Calculated properties

Formula; Space group; lab value; Method; Result
orthorhombic PbZnO2; Pmn21; -; r2SCAN+rVV10; "electron effective mass along a 0.46 m0; electron effective mass me* along the c direction 0.55 m0; b-axis electron effective mass 2.9 m0"
Zr2MoO4(PO4)2; Pbcn; -; r2SCAN; "electron effective mass me* along the c direction 1.2 m0; b-axis electron effective mass 32 m0; electron effective mass along a 46 m0"
SrPb3S4; Cmmm; -; r2SCAN+rVV10; "electron effective mass along a 0.15 m0; electron effective mass me* along the c direction 0.15 m0; b-axis electron effective mass 0.66 m0"
triclinic Cu2PtBr5; P1; -; r2SCAN+rVV10; "effective electron mass at 2° to the a direction 0.24 m0; electron effective mass at 2° from [01−1] 9.5 m0; electron effective mass at 4° from [1−1−1] 18 m0"
trigonal SrVSbO6; P-31c; -; r2SCAN; "ab-plane effective electron mass 0.94 m0; electron effective mass me* along the c direction 13 m0"
monoclinic Cs2PbSn2Se4; C2/m; -; r2SCAN+rVV10; "electron effective mass perpendicular to the bc plane 0.32 m0; b-axis electron effective mass 0.38 m0; electron effective mass me* along the c direction 1.3 m0"
WO3; P212121; WO3 (P21/c): electron mass = 0.9 m_e (298 K, approximate value); r2SCAN; "electron effective mass along a 0.41 m0; b-axis electron effective mass 0.57 m0; electron effective mass me* along the c direction 15 m0"
monoclinic C18H16N2PtS2; Cc; -; r2SCAN+rVV10; "electron effective mass at 5° from [10−1] 9.6 m0; electron effective mass at 8° from [101] 26 m0"
tetragonal ordered Cd0.5Zn0.5S; P-4m2; -; r2SCAN; "ab-plane effective electron mass 0.18 m0; electron effective mass me* along the c direction 0.19 m0"
hexagonal FrAs4O6At; P6/mmm; -; r2SCAN+rVV10; "ab-plane effective electron mass 0.30 m0; electron effective mass me* along the c direction 1.0 m0"
monoclinic K3GaSe3; C2/m; -; r2SCAN+rVV10; "electron effective mass at 20° from [101] 0.27 m0; b-axis electron effective mass 0.31 m0; electron effective mass at 13° from [10−1] 0.35 m0"
Rb4InAsCl12; P4/mmm; -; r2SCAN+rVV10; "ab-plane effective electron mass 1.1 m0; electron effective mass me* along the c direction 1.3 m0"
RbSrPdF6; Imma; -; r2SCAN; "b-axis electron effective mass 2.6 m0; electron effective mass me* along the c direction 3.7 m0; electron effective mass along a 6.4 m0"
monoclinic CsPbNpTe3; P21/m; -; r2SCAN+rVV10; "b-axis electron effective mass 0.14 m0; electron effective mass along a 0.81 m0; out-of-plane (⊥ ab) electron effective mass m* 12 m0"
tetragonal NaLi2TaO4; I-42m; -; r2SCAN; "ab-plane effective electron mass 0.64 m0; electron effective mass me* along the c direction 1.7 m0"
MnSbS2Br; C2/m; -; r2SCAN+rVV10; "b-axis electron effective mass 0.22 m0; effective electron mass at 25° to the ab-plane normal 0.93 m0; electron effective mass at 11° from [10−1] 5.8 m0"
orthorhombic Sr2UN3; Fddd; -; r2SCAN; "electron effective mass along a 0.70 m0; electron effective mass me* along the c direction 0.91 m0; b-axis electron effective mass 1.1 m0"
rhombohedral LaAu3F12; R-3c; -; r2SCAN; "ab-plane effective electron mass 12 m0; electron effective mass me* along the c direction 6.0 m0"
BiNiO3; P21/m; -; r2SCAN+U; "electron effective mass along a direction 7° from [001] 1.7 m0; effective electron mass at 7° to the a* axis 3.3 m0; b-axis electron effective mass 5.9 m0"
tetragonal thallium monosulfide; I4/mcm; electron mass = 0.07 m_e (tetragonal); r2SCAN+rVV10; "ab-plane effective electron mass 0.39 m0; electron effective mass me* along the c direction 0.25 m0"
triclinic LiCrV(P2O7)2; P1; -; r2SCAN+U; electron effective mass along a 1.6 m0
monoclinic Ag2FeNpO6; C2/m; -; r2SCAN+U; "electron effective mass perpendicular to the bc plane 13 m0; b-axis electron effective mass 17 m0; electron effective mass me* along the c direction 19 m0"
monoclinic K3BS3; P21/c; -; r2SCAN+rVV10; "b-axis electron effective mass 2.0 m0; electron effective mass at 12° from [101] 3.1 m0; electron effective mass at 2° from [10−1] 11 m0"
triclinic C10H17NO5S; P-1; -; r2SCAN+rVV10; "electron effective mass along a direction 9° from [001] 7.9 m0; electron effective mass at 18° from [11−1] 27 m0; electron effective mass at 3° from [1−10] 39 m0"